{"compound": "monoclinic Ta2NbWSi8", "space_group": "P2/m", "system": "neutral tantalum vacancy (site 1 of 2), 24-atom cell", "method": "rMS-RPBEl", "density of states within about 0.4 eV of the Fermi level [states/eV per atom]": 0.324}
{"compound": "orthorhombic MgTi4N5", "space_group": "Immm", "system": "(001) face, 7.5 Å film", "method": "HISS", "work function [eV]": 3.14}
{"compound": "imiterite (Ag2HgS2)", "space_group": "P21/c", "system": "(010) surface, 15.7 Å film", "method": "mTASK", "ionization energy [eV]": 5.31}
{"compound": "monoclinic Ba5SnS6", "space_group": "C2/m", "system": "(010) face, 19.9 Å film", "method": "DFT-PBEsol", "electron affinity [eV]": 1.54}
{"compound": "rhombohedral TiTaC", "space_group": "R3m", "system": "tin-on-tantalum substitution (site 1 of 2), 1 in 8", "method": "r²SCAN-L", "density of states within about 0.4 eV of the Fermi level [states/eV per atom]": 0.648}
{"compound": "monoclinic Nb3WV2C6", "space_group": "Pm", "method": "r²SCAN+SOC", "density of states within about 0.4 eV of the Fermi level [states/eV per atom]": 0.432}
{"compound": "tetragonal BaSrSn2N4", "space_group": "I-4", "method": "hybrid DFT (HSE06)", "volume [Å³/atom]": 17.7}
{"compound": "tetragonal Ag3GeS4", "space_group": "I-42m", "method": "mBEEF", "density of states within about 0.4 eV of the Fermi level [states/eV per atom]": 0.545}
{"compound": "monoclinic HfTaS2Se2", "space_group": "C2/m", "system": "2D slab, 1 layer", "method": "r²SCAN+D3(BJ)", "mean distance to the nearest neighbour [Å]": 2.532, "height between the outermost atoms [Å]": 3.303, "lattice constant a [Å]": 3.545, "lattice constant b [Å]": 6.166}
{"compound": "Rb2AuCuTe2", "system": "slab cut parallel to the (100) plane, about 8 Å thick (on the ordered crystal's own axes)", "method": "hybrid DFT (HSE06)", "calculated smallest direct gap [eV]": 2.182}
{"compound": "SrY4Rh5", "space_group": "P4/mmm", "system": "(110) surface, 4.8 Å film", "method": "DFT (r2SCAN)", "mean distance to the nearest neighbour [Å]": 2.720, "distance between the film's outermost nuclei [Å]": 3.029, "shortest distance between two atoms [Å]": 2.582}
{"compound": "hexagonal Zr2V3Ir", "space_group": "P6_3/mmc", "system": "neutral vanadium-on-iridium antisite, 36-atom cell", "method": "vdW-DF-cx", "density of states within about 0.4 eV of the Fermi level [states/eV per atom]": 1.149}